First-principles data

When orthorhombic Al2Ga3P4Sb(100) (Imm2, orthorhombic) (7.9 Å thick film) is calculated with HSE06, the calculated band gap is 1.18 eV.
We ran PBEsol on a neutral La vacancy (V_La) in monoclinic CoLa2O6Pt (P21/c, monoclinic) (40-atom simulation cell, with respect to the elemental phases) and found that its formation energy is 8.70 eV.
We ran HSE06 on Se substituting for P in B4N3P (Amm2) (1 in 8) and found that its calculated widest gap near the Fermi level is 1.238 eV and its calculated gap between filled and empty levels is 0.000 eV.
We ran r2SCAN+SOC on an atomically thin sheet of BiCu and found that its density of states within about 0.4 eV of the Fermi level is 0.273 states/eV per atom.
When triclinic Ge2S6SiSnTe2 (P1, triclinic) is calculated with PBEsol, the electron effective mass is 0.59 electron masses.
When Ag substituting for Au in AuCu2 (P63/mmc) (25% Ag) is calculated with PBEsol+D3(BJ)+SOC, the density of states within about 0.4 eV of the Fermi level is 0.325 states/eV per atom.
We ran PBEsol on the (10-10) surface of TaCrN (P31m) (13.1 Å film) and found that its magnetic moment is 0.08 μB per atom.
When the (10-10) surface of KRhSe2 (P-3m1) (6.6 Å film) is calculated with HISS+SOC, the calculated smallest direct gap is 1.555 eV.
When tetragonal Ag2BeS4Sn(100) (I-42m, tetragonal) (13.1 Å thick film) is calculated with r2SCAN+SOC (remark: doubtful: it includes the strain energy of another functional's geometry), the surface energy is 0.77 J/m².
We ran LDA on Sc on the Pu site (Sc_Pu) in orthorhombic B4PuRu (Cmmm, orthorhombic) (1/4 substitution) (remark: not the ground state) and found that its density of states within about 0.4 eV of the Fermi level is 0.744 states/eV per atom, its spin polarisation near the Fermi level is 63.51 %, its net spin moment of the cell is 13.21 μB and its largest spin moment on one atom is 4.030 μB.
We ran PBEsol on Pb on the Bi site (Pb_Bi) in trigonal Bi2Pd4Sb2Sr3 (P-3m1, trigonal) (1/8 substitution) and found that its substitution energy is 0.06 eV.
When Cd substituting for Nb in Nb3Ir (Pm-3n) (1 in 24) is calculated with r²SCAN (remark: doubtful), the substitution energy is 1.54 eV.
When rhombohedral Ga3InS4 (R3m, rhombohedral) is calculated with r2SCAN+D3(BJ), the calculated widest gap near the Fermi level is 1.682 eV and the calculated gap between filled and empty levels is 1.682 eV.
We ran r²SCAN on a neutral Ca vacancy (V_Ca) in monoclinic Ba2CaO4Sr (P2/m, monoclinic) (32-atom simulation cell, with respect to the elemental phases) and found that its formation energy is 7.83 eV.
When Bi on the Zn site (Bi_Zn) in wurtzite SZn (P63mc, hexagonal) (1/18 substitution) is calculated with r2SCAN+rVV10, the net spin moment of the cell is 1 μB and the largest spin moment on one atom is 0.267 μB.
We ran PBEsol on TiVWFeCo8 (Cm) and found that its volume is 10.9 Å³ per atom.
When Ti on the Ta site (Ti_Ta) in hexagonal AlB8Nb2Ta (P6/mmm, hexagonal) (1/4 substitution) is calculated with r²SCAN, the lattice constant a is 3.050 Å, the lattice constant c is 13.44 Å, the mean distance from the doped site to its 12 nearest neighbours is 2.399 Å and the change in volume per atom is -0.446 %.
When the (010) surface of GeSiC (Cm) (9.9 Å film) is calculated with r²SCAN (remark: doubtful: the cells may differ in a second way, such as a distortion that only some of them made, so their differences needn't come from the stated change), the density of states within about 0.2 eV of the Fermi level is 0.149 states/eV per atom.
We ran LAK on tetragonal PtRh2Sc (P4/mmm, tetragonal) and found that its formation energy is -0.82 eV per atom.
When monoclinic Al4BInP6 (Cm, monoclinic) is calculated with MACE-MPA-0 (machine-learned potential), the volume is 20.1 Å³ per atom.
We ran PBEsol on hexagonal Ga3PdSc2(10-10) (P63/mmc, hexagonal) (4.6 Å thick film) and found that its density of states within about 0.2 eV of the Fermi level is 1.014 states/eV per atom.
When LaNiPt3Ga6 (P-6m2) is calculated with PBEsol, the formation energy is -0.73 eV per atom.
We ran MGGAC on the (11-20) surface of HoTlSe2 (R-3m) (4.1 Å film) and found that its largest spin moment on one atom is 3.942 μB.
When Mg on the In site (Mg_In) (4-fold site) in rhombohedral AsGa2In2N3 (R3m, rhombohedral) (1/8 substitution) is calculated with r²SCAN, the lattice constant a is 3.518 Å, the lattice constant c is 35.35 Å, the mean distance from the doped site to its 4 nearest neighbours is 2.110 Å and the change in volume per atom is -1.792 %.
When monoclinic CsKNa2Se2 (P21/m, monoclinic) is calculated with MACE-MPA-0 (machine-learned potential), the shear modulus (Hill average) is 10.59 GPa, the Young's modulus (Hill average) is 27.07 GPa, the highest zone-centre vibration of the computed cell is 197.3 cm⁻¹, the Poisson's ratio (Hill average) is 0.278, the longitudinal speed of sound in a polycrystal is 3.271 km/s and the transverse speed of sound in a polycrystal is 1.814 km/s.
When the (110) surface of RhCo (I41/amd) (6.4 Å film) is calculated with HSE06 (remark: doubtful: it includes the strain energy of another functional's geometry), the surface energy is 1.94 J/m².
We ran rVV10 on Y on the Sn site (Y_Sn) (site 1 of 2) in rhombohedral S2Sn (R-3m, rhombohedral) (1/12 substitution) (remark: doubtful) and found that its net spin moment of the cell is 0.480 μB and its largest spin moment on one atom is 0.055 μB.
When a neutral Co-on-Ga antisite defect (Co_Ga) (9-fold site) in hexagonal Co2Ga4Zr3 (P-6, hexagonal) (27-atom simulation cell, with respect to the elemental phases) is calculated with HSE06 (remark: doubtful: it includes the strain energy of another functional's geometry), the formation energy is 1.88 eV.
We ran BEEF-vdW on cubic AsCrMnRu(110) (F-43m, cubic) (8.3 Å thick film) and found that its magnetic moment is 1.83 μB per atom.
When Cd substituting for Ga in NaGaGeO4 (I-4) (1 in 5) is calculated with HSE06, the calculated widest gap near the Fermi level is 3.696 eV, the calculated gap between filled and empty levels is 0.263 eV, the net spin moment of the cell is 1 μB and the largest spin moment on one atom is 0.201 μB.
We ran PBEsol on tetragonal PtRh4Ta5 (P4/mmm, tetragonal) and found that its elastic constant C33 is 436.7 GPa, its elastic constant C44 is 132.0 GPa, its Poisson's ratio (Hill average) is 0.327, its longitudinal speed of sound in a polycrystal is 4.963 km/s, its transverse speed of sound in a polycrystal is 2.516 km/s and its elastic Debye temperature is 336.9 K.
When hexagonal CaGaPt(11-20) (P-6m2, hexagonal) (10.7 Å thick film) is calculated with PET-MAD-S 1.6 (machine-learned potential), the surface energy is 1.11 J/m².